[transition-state theory on RPBE//r2SCAN+rVV10] OH-covered a-SiO₂ with 4.1 OH nm⁻², reaction O-H* + O-SnCl3* → (O)2SnCl2* + HCl (later ligand exchange; following O-H* + SnCl4 → O-SnCl3* + HCl; the grafted Sn is bonded to one O and one OH of the surface), 1.45 nm² cell (remark: r2SCAN+rVV10 missed its lab check on barriers; one patch of a glass that a learned potential made): log10 of the rate constant of crossing the barrier in s⁻¹ (100 °C) = 0.9, log10 of the rate constant of crossing the barrier in s⁻¹ (200 °C) = 3.3, log10 of the rate constant of crossing the barrier in s⁻¹ (300 °C) = 4.8, log10 of the rate constant of crossing the barrier in s⁻¹ (400 °C) = 5.9